Computed values

Formula & Space group & Case & Method & Remark & Result \\
\hline
cubic ZrN (zirconium(III) nitride) & Fm-3m & substitutional bismuth impurity at the nitrogen site ($\mathrm{Bi_{N}}$) & r2SCAN meta-GGA & not checked against measurements & heat of solution of bismuth (references: bulk Bi, N$_{2}$) 11.44 eV \\
La/V co-substituted Pca2₁ ZrO$_{2}$ (La on 3.12% of cation sites, V on 3.12% of cation sites) & - & zero pressure, one Zr$_{30}$LaVO$_{64}$ SQS & DFT (PBEsol) & not checked against measurements & ε$_{∞}$ (mean) 5.61 \\
reaction Co(acac)2* → Co(CH3C(O)CHC(CH2)O)(acac)* + H* on Si-terminated CoSi2(111) precovered with 2.7 acac per nm² & - & 1.49 nm² cell, acac: acetylacetonate & rev-vdW-DF2 & this method missed its lab check on clean surfaces' barriers; the barrier may be far too high, as the path may not begin at the reactant's lowest pose; the surface itself rearranges; the layer rearranges into a higher form than its reference, and a lower one may exist; the search may have missed a lower arrangement of the layer & apparent activation energy relative to the gas-phase reactant 1.02 eV \\
Cu (copper) & Fm-3m & periodically ordered alloy containing 1 La_Cu per 16 Cu lattice sites, neutral Cu$_{15}$La cell, space group Im-3m & DFT (PBEsol) & - & lattice constant a$_{avg}$ expressed for the parent unit cell 3.702 angstrom \\
4H-carborundum & - & silicon–boron complex ($\mathrm{Si_{C}}$–$\mathrm{B_{C}}$), 4H polytype, charge -1, on the C site with 4 Si at 1.89 Å, atom: B with 4 Si at 1.89 to 1.91 Å, part of the defect & r2SCAN ΔSCF & such values missed their lab check, which had only other elements & B 1s core-level binding energy shift relative to substitutional B on the Si site in charge state -1 -3.92 eV; initial-state B 1s binding-energy shift with respect to the B_Si defect with charge -1 -3.64 eV; final-state screening term in ΔE$_{B}$(B 1s) relative to B_Si(q = -1) -0.28 eV \\
hydrogen interstitial near the interface between orthorhombic Hf$_{0.5}$Zr$_{0.5}$O$_{2}$(100) and amorphous Al$_{2}$O$_{3}$ & - & 6.4 Å inside o-Hf$_{0.5}$Zr$_{0.5}$O$_{2}$ from interface #1, 1 O neighbours at charge +1, 1 Hf and 2 Zr neighbours at charge -1 & HISS & one site in one model; shallow levels aren't counted & q$_{stable}$ at E$_{F}$ = E$_{VBM}$ of orthorhombic Hf$_{0.5}$Zr$_{0.5}$O$_{2}$ 1 e; stable charge q for E$_{F}$ at the CBM of orthorhombic Hf$_{0.5}$Zr$_{0.5}$O$_{2}$ -1 e \\
Ge–N bond cleavage in GeF$_{3}$-NHGe(OH)$_{3}$ (a cluster model of the oxidized germanium nitride surface) by F⁻ in aqueous solution & - & associative attack at 1 molar etchant, with 3 more water molecules included explicitly & ωB97M-V/SMD//B3LYP-D4 & this method missed its lab check & electronic part (gas phase) of the Gibbs activation barrier at 25 °C 39.0 kJ mol⁻¹; continuum solvation contribution to ΔG‡ at 25 °C 16.4 kJ mol⁻¹; zero-point correction to the Gibbs free energy barrier at 25 °C -5.7 kJ mol⁻¹; ΔH$_{therm}$ contribution to ΔG‡(25 °C) 0.5 kJ mol⁻¹; contribution of the entropy of activation to ΔG‡ at 25 °C (−TΔS‡) -1.3 kJ mol⁻¹ \\
adsorbate-free Pt(111) & - & reaction NMe2* → MeN=CH2* + H* (ligand's decomposition on a metal; following HNMe2 → NMe2* + H), 1.07 nm² surface cell & transition-state theory on r2SCAN+rVV10 & its electronic state is in doubt & log10 of the rate coefficient for crossing the barrier, in s⁻¹, at 100 °C 11.0; log10 of the rate coefficient for crossing the barrier, in s⁻¹, at 200 °C 11.1; log10 of the rate coefficient for crossing the barrier, in s⁻¹, at 300 °C 11.3; log10 of the rate coefficient for crossing the barrier, in s⁻¹, at 400 °C 11.4 \\
orthorhombic-phase (100) Hf$_{0.5}$Zr$_{0.5}$O$_{2}$ on top of a-SiO$_{2}$ & - & Hf atom (bonded to 6 O at 1.92 to 2.71 Å and 1 Si at 2.60 Å; 2.2 Å from the defect's centre; 1.2 Å into the orthorhombic Hf0.5Zr0.5O2 from the interface) at an O vacancy (charge -2; 0.4 Å into the orthorhombic Hf0.5Zr0.5O2 from the interface) in a stack & HSE06 ΔSCF & atoms' shifts narrowly missed their lab check; one small model of the interface; the alloy is an ordered stand-in; the frozen core made Hf's shifts 21% too large in test molecules & Hf 4f core-level binding-energy shift relative to the mean line inside the defect-free orthorhombic Hf$_{0.5}$Zr$_{0.5}$O$_{2}$ -1.79 eV \\
one H2 molecule on free-standing graphene with a 16-atom hole (four rings, fused as in pyrene) whose 10 rim atoms are replaced by O & - & - & RPBE-D3(0) on r2SCAN+rVV10 geometries & r2SCAN+rVV10 missed its lab check on the few such cases measured & physisorption binding energy E$_{b}$ (negative for a bound state) -0.058 eV \\
clean (0001) surface of ruthenium & - & band of the antisymmetric N-C stretch of CH3 bonded to N (mixed with the rock of CH3 bonded to N; the 3rd highest in wavenumber of 3 such; 2 modes per cell) at the reacting site after the step Ti(NMe2)4 → Ti(NMe2)3* + NMe2*, cell area 1.0 nm² & DFT (PBEsol) & not checked against measurements; the product may have lower forms & I$_{IR}$ per cell (E ⊥ surface) 0.3 km/mol \\
amorphous In-Ga-O with In:Ga = 1:1 & - & O atom (bonded to 4 In; 3.54 Å from the defect) at interstitial H (charge +1; as a hydroxyl; nearest metals Ga at 2.4 Å, In at 2.6 Å, In at 2.6 Å, In at 2.7 Å and In at 2.9 Å) & LAK on r2SCAN geometries & such values missed their lab check; a learned potential made the glass & ¹⁷O QCC (C_Q) 1.52 MHz \\
hydroxylated m-ZrO$_{2}$(-111) surface with 4.5 nm⁻² of bridging OH & - & reaction O-Ti(OiPr)3* + H2O → O-Ti(OH)(OiPr)2* + iPrOH (co-reactant's ligand exchange; following O-H* + Ti(OiPr)4 → O-Ti(OiPr)3* + iPrOH; the grafted Ti is bonded to two O of the surface), 1.33 nm² supercell & transition-state theory on HSE06-D3(BJ)//r2SCAN+rVV10 & r2SCAN+rVV10 missed its lab check on barriers; the products lie above the transition state & common logarithm of the rate coefficient in s⁻¹ for reaction from the adsorbed state at T = 300 °C 5.1; common logarithm of the rate coefficient in s⁻¹ for reaction from the adsorbed state at T = 400 °C 6.1 \\
gas-phase dissociative ionization e⁻ + LaCl3(NMe3) → LaCl3⁺ + NMe3 + 2 e⁻ & - & - & B2GP-PLYP-D3(BJ)//ωB97X-D3(BJ) & not checked against measurements & thermodynamic threshold (T = 0 K) 11.76 eV \\
zinc-blende cadmium(II) telluride & F-43m & vacancy–arsenic complex ($\mathrm{V_{Cd}}$–$\mathrm{As_{Te}}$), lowest-energy configuration for each charge state & r2SCAN meta-GGA & not checked against measurements & P$_{min}$ (q = -2, E$_{F}$ at VBM), lowest principal value of the elastic dipole tensor P$_{ij}$ (P > 0 for expansion) -9.8 eV; intermediate principal value of the elastic dipole tensor (positive = expansive) for charge state -2, Fermi level at the VBM -8.0 eV; largest elastic dipole eigenvalue at charge -2, Fermi energy at the valence-band maximum (positive if the lattice expands) -8.0 eV \\
amorphous In-Zn-O with In:Zn = 5:1 & - & O atom (bonded to 2 In and 1 Zn; 3.77 Å from the defect) at interstitial H (charge +1; as a hydroxyl; nearest metals Zn at 2.3 Å, In at 2.4 Å, In at 2.4 Å, In at 2.6 Å and In at 3.7 Å) & HSE06 on r2SCAN geometries & such values missed their lab check; a learned potential made the glass; the sign means little, as η is near 1 & ¹⁷O QCC (C_Q) -4.24 MHz \\
cubic Al$_{4}$Sb$_{3}$As & P-43m & substitutional hydrogen impurity at the antimony site ($\mathrm{H_{Sb}}$), ordered alloy & HSE06 hybrid DFT & spin-orbit coupling matters here, and is left out; a charge may not be stable & E(0/2-) - E$_{VBM}$ 1.22 eV; E$_{CBM}$ - E(0/2-) 0.20 eV \\
bixbyite In2O3 & Ia-3 & Au on In's site, on the In site with 6 O neighbours at a mean 2.18 Å, net spin 0 μB at charge +2 and 1 μB at charge +1 & HSE06 hybrid DFT & one charge is never the lowest (negative U); the carrier changes its orbital on the way; such barriers missed their lab check, and real ones can be far lower & activation barrier for capture of an electron at charge +2, Marcus model 0.00 eV \\
amorphous Al$_{2}$O$_{3}$ bearing 7.2 fluorine atoms per square nanometer & - & surface O atom (bonded to 3 Al; 3.7 Å below the adsorbate-free surface's top heavy atom) beside intact adsorbed GaEt3, surface coverage 0.90 nm⁻² & PBEsol ΔSCF on r2SCAN+rVV10 geometries & its lab check passed, but had no case like this; one small patch, and a learned potential made the glass; the surface is metastable, as it has a lower form; a bond of the surface opens & O 1s binding energy (referenced to the vacuum level of the adsorbate-free surface, calibrated to one measured line) 537.52 eV; XPS chemical shift of O 1s from the substrate component -0.22 eV \\
the reaction Hf(N(CH3)2)3* → Hf(N(CH3)2)2* + N(CH3)2* on Hf/N-terminated HfN(100) & - & - & rev-vdW-DF2 & this method puts whole depositions too far uphill & reaction energy with each species adsorbed separately 0.11 eV \\
otherwise H-passivated Si(001)-2×1 surface & - & reaction Si(SiH3)4(g) → Si(SiH3)3* + SiH3* (dissociative adsorption) at neighbouring atoms of two dimers in one row (bare Si and bare Si), 2.36 nm² surface cell & HSE06-D3(BJ)//r2SCAN+rVV10 & r2SCAN+rVV10 missed its lab check on barriers; a lower path may exist & forward reaction barrier from the adsorbed state 0.52 eV; E$_{TS}$ − E(separated reactants) -0.42 eV; reverse barrier 2.83 eV; E$_{a}$,overall (largest energy increase from any state to a later one) 0.52 eV \\
cubic Co (cobalt metal) & Fm-3m & interstitial C paired with Mn substituting for Co, 108-atom host supercell & PBEsol on rescaled r2SCAN geometries & not checked against measurements; only an order of magnitude, with no vibrational entropy & common logarithm of the equilibrium pair formation constant at 100 °C (pairs over the product of unbound solutes, each normalised per host atom, at infinite dilution) 2.6; common logarithm of the equilibrium pair formation constant at 400 °C (pairs over the product of unbound solutes, each normalised per host atom, at infinite dilution) 1.9 \\
amorphous Ga-Zn-O with Ga:Zn = 1:2 & - & H on metal at interstitial H (charge -1) & r2SCAN meta-GGA & such values missed their lab check, which had only other elements; a learned potential made the glass; some sites include a lasting rearrangement of the glass; most sites probably have a lower form & ²H NQCC magnitude abs(C_Q), averaged over the 16 sites where it is bonded to 2 Zn 0.062 MHz \\
zinc-blende gallium monophosphide & F-43m & magnesium–magnesium complex ($\mathrm{Mg_{Ga}}$–$\mathrm{Mg_{Ga}}$), charge -1, spin 1/2, about C2v symmetry, nucleus: Ga with 4 P at 2.31 to 2.37 Å, 2.31 Å from the atom with the most spin, mean of 2 alike & r2SCAN on HSE06 geometries & probably depends on the cell's size; the isotropic part lacks core polarization; in a test radical the isotropic part was over 25% off the all-electron value & isotropic hf interaction constant a of ⁶⁹Ga -36.3 MHz; axial hyperfine coupling constant b of ⁶⁹Ga (with A∥ = a + 2b) -1.39 MHz \\